Formula; Space group; Method; R2SCAN gap with the coupling [eV]
monoclinic La₂CdPtO₆; P2₁/c, #14; r2SCAN + spin-orbit coupling; 1.96